Cu2HgSiSSe3 (No. 8) by mBJ → hole mass (harmonic mean over directions) 0.453 m_e, median energy of the optical transitions 4.275 eV
Be3HgS4 (No. 215) by DFT (PBEsol) → hole mass (harmonic mean over directions) 0.542 m_e, shear modulus (Hill average) 39.99 GPa, Young's modulus (Hill average) 103.9 GPa, elastic constant C11 126.3 GPa, elastic constant C12 66.07 GPa
K2HgGeSe4 (No. 121) by DFT (LDA) (remark: doubtful) → hole mass (harmonic mean over directions) 0.944 m_e
CdI2-type NiO2, under uniaxial strain of +1.5% in the [0001] direction by mTASK → hole mass (harmonic mean over directions) 3.095 m_e
Si2H2Cl4 (No. 14) by r²SCAN+rVV10 (remark: doubtful) → hole mass (harmonic mean over directions) 6.070 m_e
ordered Cd0.75Hg0.25Te (No. 25) by mTASK → hole mass (harmonic mean over directions) 0.206 m_e
Mg3Cd2HgSe6 (No. 156) by BLYP → hole mass (harmonic mean over directions) 0.305 m_e
C12H10Cl2ZnN2O4 (No. 2) by vdW-DF-cx (remark: doubtful) → hole mass (harmonic mean over directions) 1.451 m_e
Pd2PtCd2S8 (C2/m) by DFT (PBEsol) → hole mass (harmonic mean over directions) 1.041 m_e
Cs4RbCuSb2 (No. 166) by DFT (LDA) → hole mass (harmonic mean over directions) 0.873 m_e
Mg2TiPN4 (No. 42) by DFT (r2SCAN) → hole mass (harmonic mean over directions) 2.008 m_e, largest spin moment on one atom 0.692 μB
Tl2PdF3Br (No. 38), shear strain of +2.25% between the [001] and [100] directions by vdW-DF-cx (remark: doubtful) → hole mass (harmonic mean over directions) 2.233 m_e
Li2HgGeS2Se2 (No. 42), -2% (001) biaxial strain by DFT (LDA) (remark: doubtful) → hole mass (harmonic mean over directions) 0.964 m_e
CO2 (No. 136) by TASK (remark: doubtful) → hole mass (harmonic mean over directions) 3.456 m_e
cubic perovskite TlNiF3 by PBEsol+U → hole mass (harmonic mean over directions) 1.602 m_e, largest spin moment on one atom 1.764 μB
SiO2 (P21) by hybrid DFT (HSE06) (remark: doubtful) → hole mass (harmonic mean over directions) 2.284 m_e
C28H22O2S4 (P21/c), at 0.5 GPa by r²SCAN+D3(BJ) → hole mass (harmonic mean over directions) 1.370 m_e
FrCrSe2 (No. 166) by DFT (PBEsol) → hole mass (harmonic mean over directions) 0.955 m_e, shear modulus (Hill average) 28.78 GPa, Young's modulus (Hill average) 72.08 GPa, elastic constant C11 89.99 GPa, elastic constant C12 25.17 GPa, elastic constant C13 28.65 GPa
CdZn5S6 (No. 146), under uniaxial strain of +1.5% in the [11-20] direction by SOGGA → hole mass (harmonic mean over directions) 0.420 m_e
MgCdSSe (R3m), on the lattice of MgZnSSe by vdW-DF-C09 → hole mass (harmonic mean over directions) 0.432 m_e
ordered Ba0.5Sr0.5HBr2 (No. 1), ordered, space group P1, 67% unlike pairs by DFT (r2SCAN) → hole mass (harmonic mean over directions) 3.821 m_e, energy relative to the Pm order 1.873 meV/atom
ordered K2LiAl0.5Ga0.5P2 (No. 23), -1.5% (001) biaxial strain by DFT (PBEsol) (remark: doubtful) → hole mass (harmonic mean over directions) 1.000 m_e
CuBiW2O8 (P1) by DFT (PBEsol) (remark: doubtful) → hole mass (harmonic mean over directions) 3.525 m_e
CdHg2S2Se (No. 36) by DFT (r2SCAN) (remark: doubtful: the gap is so narrow that the bands may be inverted) → hole mass (harmonic mean over directions) 0.115 m_e
CsSbTe2 (No. 160), shear strain of +1.2% between the [0001] and [11-20] directions by TASK (remark: doubtful) → hole mass (harmonic mean over directions) 1.483 m_e
AgLiIn2Te4 (No. 39) by DFT (r2SCAN) → hole mass (harmonic mean over directions) 0.466 m_e
K2LiAg3V2O8 (No. 81) by DFT (r2SCAN) → hole mass (harmonic mean over directions) 1.710 m_e
ordered RbSr0.5Ca0.5As0.5P0.5 (No. 6), under uniaxial strain of +1.5% in the [100] direction by DFT (r2SCAN) → hole mass (harmonic mean over directions) 1.171 m_e, energy relative to the unstrained cell 0.625 meV/atom, uniaxial stress, positive in tension 0.398 GPa
C2As2F12N2Te4 (P21/c), at 1 GPa by r²SCAN+D3(BJ) (remark: doubtful) → hole mass (harmonic mean over directions) 3.312 m_e
Na3P (Pm-3m) by revTPSS → hole mass (harmonic mean over directions) 1.472 m_e
NaHCl2 (Pnnm), +1.5% uniaxial strain along [010] by vdW-DF-cx (remark: doubtful) → hole mass (harmonic mean over directions) 1.984 m_e
LiHfRhPb (No. 216) by rVV10 → hole mass (harmonic mean over directions) 0.548 m_e, shear modulus (Hill average) 47.42 GPa, Young's modulus (Hill average) 124.8 GPa, elastic constant C11 151.7 GPa, elastic constant C12 93.70 GPa